At the HSE06 hybrid DFT level, rhombohedral Co-Fe compound CoFe [No. 166] shows a calculated bandgap of 0.00 eV. As measured, CoFe (phase not stated) has a band gap of 0 eV (metallic, no gap). According to HSE06 hybrid DFT, tetragonal Ti-Hf-Zn compound Ti2HfZn [No. 139] (at the lattice parameters of Ti2NbZn) has a calculated bandgap of 0.00 eV. At the HSE06 hybrid DFT level, Ba3MgO [Pm-3m] (-1% biaxial strain in the (001) plane) shows a calculated bandgap of 0.00 eV. According to r2SCAN meta-GGA, orthorhombic HfO2 (hafnium oxide) [No. 31] has a calculated bandgap of 4.34 eV. When HfO2 (phase not stated) is measured, the band gap is 5.68 eV (approximate value). According to r2SCAN meta-GGA, chalcopyrite BeSiN2 [No. 122] (+1% (110) biaxial strain) has a calculated bandgap of 4.22 eV. At the r²SCANh level, monoclinic Ba3SrI4Br4 [No. 6] shows a calculated bandgap of 4.58 eV. At the HSE06 hybrid DFT level, tetragonal NaAgCdPbO4 [No. 82] (remark: doubtful) shows a calculated bandgap of 1.08 eV. According to GW (G₀W₀@PBE), trigonal Al3P2As [No. 156] has a calculated bandgap of 1.94 eV.